First-principles data

[r2SCAN+rVV10] CuRbTe2 (11-1) surface (space group No. 14): surface energy = 0.26 J/m²